{"compound": "yttrium- and molybdenum-doped TiO2 anatase (2 Y and 1 Mo in place of titanium in 8 formula units)", "system": "lowest-energy configuration found, zero stress, space group P1, axes of the ideal anatase cell with a ≤ b", "method": "GGA-PBEsol", "remark": "the same calculation in r2SCAN+rVV10 missed its lab check; the anatase cell is partly reconstructed; the cell is polar, so this may be a frozen ferroelectric's response", "soft-mode frequency along a [cm-1]": 224, "soft-mode frequency along b [cm-1]": 62, "soft-mode frequency along c [cm-1]": 146, "soft-mode share of the ionic permittivity along a": 0.17, "soft-mode share of the ionic permittivity along b": 0.18, "soft-mode share of the ionic permittivity along c": 0.11}
{"compound": "superlattice of alternating rutile TiO2 and SnO2 layers in the (001) orientation", "system": "alternating 2 and 2 cation layers, zero stress, space group P-421m, ideal rutile axes with a ≤ b", "method": "r2SCAN+rVV10", "remark": "this method missed its lab check; undoped rutile TiO2 comes out much too soft", "soft-mode frequency along a [cm-1]": 99, "soft-mode frequency along b [cm-1]": 99, "soft-mode frequency along c [cm-1]": 354, "soft-mode share of the ionic permittivity along a": 0.60, "soft-mode share of the ionic permittivity along b": 0.60, "soft-mode share of the ionic permittivity along c": 0.54}